DFT results

We ran PBEsol + non-self-consistent spin-orbit coupling on rescaled r2SCAN geometries on orthorhombic HfSi2 (hafnium disilicide) in Cmcm, orthorhombic and found that its bulk density of states at the Fermi level is 0.231 states/(eV atom).